DFT results

| crystal | system | theory | remark | result |
|---|---|---|---|---|
| isolated neutral Zn–Nb diatomic system | lowest-energy electronic solution found, head-on encounter, energy as E_CM | scalar-relativistic PBE0 | not checked against measurements | distance of closest approach (at 1 eV) 2.090 Å; distance of closest approach (at 3 eV) 1.897 Å; distance of closest approach (at 10 eV) 1.623 Å; distance of closest approach (at 30 eV) 1.348 Å; distance of closest approach (at 100 eV) 1.061 Å; distance of closest approach (at 300 eV) 0.822 Å |
| isolated neutral Mn–Xe diatomic system | lowest-energy electronic solution found, head-on encounter, energy as E_CM | scalar-relativistic PBE0 | not checked against measurements | distance of closest approach (at 1 eV) 2.580 Å; distance of closest approach (at 3 eV) 2.135 Å; distance of closest approach (at 10 eV) 1.758 Å; distance of closest approach (at 30 eV) 1.444 Å; distance of closest approach (at 100 eV) 1.129 Å; distance of closest approach (at 300 eV) 0.872 Å |
| isolated neutral Si–Cu diatomic system | lowest-energy electronic solution found, head-on encounter, energy as E_CM | scalar-relativistic PBE0 | not checked against measurements | distance of closest approach (at 1 eV) 1.639 Å; distance of closest approach (at 3 eV) 1.544 Å; distance of closest approach (at 10 eV) 1.351 Å; distance of closest approach (at 30 eV) 1.123 Å; distance of closest approach (at 100 eV) 0.880 Å; distance of closest approach (at 300 eV) 0.680 Å |
| isolated neutral Cu–Pt diatomic system | lowest-energy electronic solution found, head-on encounter, energy as E_CM | scalar-relativistic PBE0 | not checked against measurements | distance of closest approach (at 300 eV) 0.876 Å; distance of closest approach (at 1000 eV) 0.658 Å; distance of closest approach (at 3000 eV) 0.4848 Å |
| isolated neutral Li–Cl diatomic system | lowest-energy electronic solution found, head-on encounter, energy as E_CM | scalar-relativistic MP2 | not checked against measurements; less sure, as one determinant describes the pair poorly | distance of closest approach (at 3000 eV) 0.120 Å |
| an isolated pair of neutral F and Mo atoms | lowest electronic state found, head-on collision, by centre-of-mass energy | scalar-relativistic LDA | not checked against measurements | distance of closest approach (at 1000 eV) 0.454 Å; distance of closest approach (at 3000 eV) 0.2972 Å |
| an isolated pair of neutral La and Lu atoms | lowest electronic state found, head-on collision, by centre-of-mass energy | scalar-relativistic CCSD(T) | not checked against measurements | distance of closest approach (at 1 eV) 2.166 Å; distance of closest approach (at 3 eV) 2.039 Å; distance of closest approach (at 10 eV) 1.820 Å; distance of closest approach (at 30 eV) 1.554 Å; distance of closest approach (at 100 eV) 1.257 Å; distance of closest approach (at 300 eV) 0.998 Å |
| isolated neutral Mg–Ta diatomic system | lowest-energy electronic solution found, head-on encounter, energy as E_CM | scalar-relativistic MP2 | not checked against measurements; lacks spin-orbit coupling, which matters here; less sure, as one determinant describes the pair poorly | distance of closest approach (at 1 eV) 2.275 Å |
| isolated neutral H–O diatomic system | lowest-energy electronic solution found, head-on encounter, energy as E_CM | scalar-relativistic CCSD(T) | not checked against measurements | distance of closest approach (at 1 eV) 0.657 Å; distance of closest approach (at 3 eV) 0.624 Å; distance of closest approach (at 10 eV) 0.546 Å; distance of closest approach (at 30 eV) 0.4374 Å; distance of closest approach (at 100 eV) 0.2956 Å; distance of closest approach (at 300 eV) 0.1721 Å |
| isolated neutral Si–Ni diatomic system | lowest-energy electronic solution found, head-on encounter, energy as E_CM | scalar-relativistic MP2 | not checked against measurements; less sure, as one determinant describes the pair poorly | distance of closest approach (at 100 eV) 0.872 Å |
| isolated neutral Cd–Te diatomic system | lowest-energy electronic solution found, head-on encounter, energy as E_CM | scalar-relativistic LDA | not checked against measurements | distance of closest approach (at 1000 eV) 0.726 Å; distance of closest approach (at 3000 eV) 0.525 Å |
| an isolated pair of neutral Rh and In atoms | lowest electronic state found, head-on collision, by centre-of-mass energy | scalar-relativistic PBE0 | not checked against measurements | distance of closest approach (at 1 eV) 1.954 Å; distance of closest approach (at 3 eV) 1.862 Å; distance of closest approach (at 10 eV) 1.687 Å; distance of closest approach (at 30 eV) 1.475 Å; distance of closest approach (at 100 eV) 1.205 Å; distance of closest approach (at 300 eV) 0.949 Å |
| an isolated pair of neutral Cl and Re atoms | lowest electronic state found, head-on collision, by centre-of-mass energy | scalar-relativistic Hartree-Fock | not checked against measurements | distance of closest approach (at 300 eV) 0.832 Å; distance of closest approach (at 1000 eV) 0.593 Å; distance of closest approach (at 3000 eV) 0.4193 Å |
| isolated neutral Si–Os diatomic system | lowest-energy electronic solution found, head-on encounter, energy as E_CM | scalar-relativistic Hartree-Fock | not checked against measurements | distance of closest approach (at 1000 eV) 0.568 Å; distance of closest approach (at 3000 eV) 0.398 Å |
| an isolated pair of neutral Nb and Ir atoms | lowest electronic state found, head-on collision, by centre-of-mass energy | scalar-relativistic CCSD(T) | not checked against measurements; lacks spin-orbit coupling, which matters here | distance of closest approach (at 1 eV) 1.661 Å; distance of closest approach (at 3 eV) 1.622 Å; distance of closest approach (at 10 eV) 1.525 Å; distance of closest approach (at 30 eV) 1.377 Å; distance of closest approach (at 100 eV) 1.162 Å |
| isolated neutral Y–Bi diatomic system | lowest-energy electronic solution found, head-on encounter, energy as E_CM | scalar-relativistic CCSD(T) | not checked against measurements; lacks spin-orbit coupling, which matters here; less sure, as one determinant describes the pair poorly | distance of closest approach (at 10 eV) 1.876 Å; distance of closest approach (at 30 eV) 1.604 Å |
| isolated neutral F–Mg diatomic system | lowest-energy electronic solution found, head-on encounter, energy as E_CM | scalar-relativistic MP2 | not checked against measurements | distance of closest approach (at 1 eV) 1.280 Å; distance of closest approach (at 3 eV) 1.236 Å; distance of closest approach (at 10 eV) 1.131 Å; distance of closest approach (at 30 eV) 0.977 Å; distance of closest approach (at 100 eV) 0.717 Å; distance of closest approach (at 300 eV) 0.4918 Å |
| isolated neutral Ca–Tl diatomic system | lowest-energy electronic solution found, head-on encounter, energy as E_CM | scalar-relativistic ωB97M-V | not checked against measurements; lacks spin-orbit coupling, which matters here | distance of closest approach (at 1 eV) 2.467 Å; distance of closest approach (at 3 eV) 2.162 Å; distance of closest approach (at 10 eV) 1.810 Å; distance of closest approach (at 30 eV) 1.487 Å; distance of closest approach (at 100 eV) 1.153 Å |
| isolated neutral Ni–In diatomic system | lowest-energy electronic solution found, head-on encounter, energy as E_CM | scalar-relativistic LDA | not checked against measurements | distance of closest approach (at 1 eV) 1.760 Å; distance of closest approach (at 3 eV) 1.685 Å; distance of closest approach (at 10 eV) 1.533 Å; distance of closest approach (at 30 eV) 1.337 Å; distance of closest approach (at 100 eV) 1.088 Å; distance of closest approach (at 300 eV) 0.848 Å |
| isolated neutral Li–Zn diatomic system | lowest-energy electronic solution found, head-on encounter, energy as E_CM | scalar-relativistic r2SCAN | not checked against measurements | distance of closest approach (at 1000 eV) 0.266 Å; distance of closest approach (at 3000 eV) 0.1576 Å |
| isolated neutral C–Ne diatomic system | lowest-energy electronic solution found, head-on encounter, energy as E_CM | scalar-relativistic CCSD(T) | not checked against measurements | distance of closest approach (at 1 eV) 1.688 Å; distance of closest approach (at 3 eV) 1.366 Å; distance of closest approach (at 10 eV) 1.037 Å; distance of closest approach (at 30 eV) 0.808 Å; distance of closest approach (at 100 eV) 0.594 Å; distance of closest approach (at 300 eV) 0.420 Å |
| isolated neutral Mn–Ga diatomic system | lowest-energy electronic solution found, head-on encounter, energy as E_CM | scalar-relativistic CCSD(T) | not checked against measurements | distance of closest approach (at 3000 eV) 0.3778 Å |
| isolated neutral H–Co diatomic system | lowest-energy electronic solution found, head-on encounter, energy as E_CM | scalar-relativistic LDA | not checked against measurements | distance of closest approach (at 1000 eV) 0.1545 Å; distance of closest approach (at 3000 eV) 0.0766 Å |
| isolated neutral He–Rh diatomic system | lowest-energy electronic solution found, head-on encounter, energy as E_CM | scalar-relativistic PBE0 | not checked against measurements | distance of closest approach (at 1 eV) 1.508 Å; distance of closest approach (at 3 eV) 1.296 Å; distance of closest approach (at 10 eV) 1.068 Å; distance of closest approach (at 30 eV) 0.853 Å; distance of closest approach (at 100 eV) 0.622 Å; distance of closest approach (at 300 eV) 0.4404 Å |
| isolated neutral Ga–Rb diatomic system | lowest-energy electronic solution found, head-on encounter, energy as E_CM | scalar-relativistic Hartree-Fock | not checked against measurements | distance of closest approach (at 1000 eV) 0.608 Å; distance of closest approach (at 3000 eV) 0.4229 Å |
| an isolated pair of neutral Mg atoms | lowest electronic state found, head-on collision, by centre-of-mass energy | scalar-relativistic CCSD(T) | not checked against measurements | distance of closest approach (at 1000 eV) 0.346 Å; distance of closest approach (at 3000 eV) 0.2117 Å |
| isolated neutral Te–La diatomic system | lowest-energy electronic solution found, head-on encounter, energy as E_CM | scalar-relativistic MP2 | not checked against measurements; less sure, as one determinant describes the pair poorly | distance of closest approach (at 10 eV) 1.896 Å; distance of closest approach (at 30 eV) 1.657 Å |
| isolated neutral Na–Ti diatomic system | lowest-energy electronic solution found, head-on encounter, energy as E_CM | scalar-relativistic CCSD(T) | not checked against measurements | distance of closest approach (at 10 eV) 1.443 Å; distance of closest approach (at 30 eV) 1.172 Å; distance of closest approach (at 100 eV) 0.861 Å; distance of closest approach (at 300 eV) 0.607 Å; distance of closest approach (at 1000 eV) 0.4104 Å; distance of closest approach (at 3000 eV) 0.254 Å |
| an isolated pair of neutral N and Co atoms | lowest electronic state found, head-on collision, by centre-of-mass energy | scalar-relativistic LDA | not checked against measurements | distance of closest approach (at 1 eV) 1.153 Å; distance of closest approach (at 3 eV) 1.115 Å; distance of closest approach (at 10 eV) 1.024 Å; distance of closest approach (at 30 eV) 0.883 Å; distance of closest approach (at 100 eV) 0.697 Å; distance of closest approach (at 300 eV) 0.534 Å |
| an isolated pair of neutral He and Sr atoms | lowest electronic state found, head-on collision, by centre-of-mass energy | scalar-relativistic Hartree-Fock | not checked against measurements | distance of closest approach (at 1 eV) 2.052 Å; distance of closest approach (at 3 eV) 1.647 Å; distance of closest approach (at 10 eV) 1.287 Å; distance of closest approach (at 30 eV) 0.960 Å; distance of closest approach (at 100 eV) 0.649 Å; distance of closest approach (at 300 eV) 0.4374 Å |
| isolated neutral Al–La diatomic system | lowest-energy electronic solution found, head-on encounter, energy as E_CM | scalar-relativistic ωB97M-V | not checked against measurements | distance of closest approach (at 1000 eV) 0.551 Å; distance of closest approach (at 3000 eV) 0.3715 Å |
| isolated neutral Pt–Au diatomic system | lowest-energy electronic solution found, head-on encounter, energy as E_CM | scalar-relativistic Hartree-Fock | not checked against measurements | distance of closest approach (at 300 eV) 1.031 Å; distance of closest approach (at 1000 eV) 0.788 Å; distance of closest approach (at 3000 eV) 0.594 Å |